First-principles data

Calculations on a single W adatom on Cu(110) with transition-state theory on r2SCAN+rVV10 (remark: this method missed its lab check on barriers; the adatom is metastable, as it's lower once it enters or rearranges the surface; functionals disagree on its spin; the prefactor is assumed, and may be tenfold off) yield a rate per path of hopping in the easiest direction (25 °C) of 6e+10 s⁻¹ and a rate per path of hopping in the easiest direction (100 °C) of 1.3e+11 s⁻¹.
Calculations on an adsorbed Mo monomer on Ru(0001) with a quarter monolayer of Mo alloyed into the top layer with transition-state theory on RPBE with r2SCAN+rVV10's prefactor (remark: not checked against measurements; the added element's arrangement is assumed) yield a rate per path of hopping in the easiest direction (25 °C) of 0.0029 s⁻¹, a rate per path of hopping in the easiest direction (100 °C) of 3.2 s⁻¹, a rate per path of hopping in the easiest direction (250 °C) of 9200 s⁻¹ and a rate per path of hopping in the easiest direction (400 °C) of 760000 s⁻¹.